Computed values

## Cd3BeTe4 (I-42m)
HSEsol results
calculated minimum direct band gap: 1.874 eV

## TiSrO3 (R-3), +3% biaxial strain in the (10-10) plane, other dimensions held
hybrid DFT (HSE06) results
calculated E_gap: 5.22 eV
experiment: unstrained TiSrO3 (perovskite, Pm-3m): band gap = 3.3 eV